{"formula": "Al3 Cr1 Ni2", "sg": "P4/mmm", "case": "+2% biaxial strain in the (001) plane", "xc": "BEEF-vdW", "remark": "not the ground state", "density of states within about 0.4 eV of the Fermi energy [states/eV per atom]": 0.552, "maximum local spin moment [μ_B]": 2.172}
{"formula": "Mn1 Rh2 Zr1", "sg": "P4/mmm", "xc": "PBEsol+SOC", "density of states within about 0.4 eV of the Fermi energy [states/eV per atom]": 0.475, "maximum local spin moment [μ_B]": 3.745, "maximum magnitude of the site-projected orbital moment [μ_B]": 0.022}
{"formula": "Au1 Rh1 Sb2 Ta12", "sg": "Pmm2", "xc": "DFT (r2SCAN)", "density of states within about 0.4 eV of the Fermi energy [states/eV per atom]": 0.761}
{"formula": "Mg1 Mn1 Sn1", "sg": "P4/nmm", "case": "spins alternating (110) planes", "xc": "DFT (PBEsol)", "density of states within about 0.4 eV of the Fermi energy [states/eV per atom]": 0.776, "maximum local spin moment [μ_B]": 3.070, "energy referenced to the solution from a ferromagnetic initial guess [meV per Mn atom]": 86.69}
{"formula": "Ag2SiTe3", "sg": "Cm", "case": "+4.5% shear strain between [100] and [010]", "xc": "DFT (r2SCAN)", "density of states within about 0.4 eV of the Fermi energy [states/eV per atom]": 0.361, "strain-induced change in total energy [meV atom⁻¹]": 0.910, "τ [GPa]": 0.217}
{"formula": "Cd1 Co7 O8", "sg": "P3m1", "xc": "DFT (PBEsol)", "remark": "not the ground state", "density of states within about 0.4 eV of the Fermi energy [states/eV per atom]": 1.116, "spin polarization ratio near the Fermi energy [%]": -50.00, "maximum local spin moment [μ_B]": 2.410}
{"formula": "Ni7 W6", "sg": "R-3m", "case": "+0.5% biaxial strain in the (0001) plane", "xc": "r²SCAN-L", "density of states within about 0.4 eV of the Fermi energy [states/eV per atom]": 1.085}
{"formula": "As6 Ga7 N1", "sg": "R3m", "case": "on the lattice of In7NAs6", "xc": "DFT (PBEsol)", "density of states within about 0.4 eV of the Fermi energy [states/eV per atom]": 0.127}
{"formula": "Cu1 Mn3", "sg": "Pmmn", "case": "on the lattice of Ni3Cu", "xc": "DFT (PBEsol)", "remark": "doubtful", "density of states within about 0.4 eV of the Fermi energy [states/eV per atom]": 1.128, "spin polarization ratio near the Fermi energy [%]": 6.39, "maximum local spin moment [μ_B]": 1.116}
{"formula": "Ag8 Bi3 Cu1", "sg": "P3m1", "xc": "hybrid DFT (HSE06)", "remark": "doubtful", "density of states within about 0.4 eV of the Fermi energy [states/eV per atom]": 0.323}
{"formula": "As4 Hf1 Ni8 Zr1", "sg": "Cmmm", "xc": "DFT (PBEsol)", "density of states within about 0.4 eV of the Fermi energy [states/eV per atom]": 0.711}
{"formula": "Al2 C3 Mg1 Nb6", "sg": "Cm", "case": "Cm order with 33% unlike pairs", "xc": "hybrid DFT (HSE06)", "density of states within about 0.4 eV of the Fermi energy [states/eV per atom]": 0.331}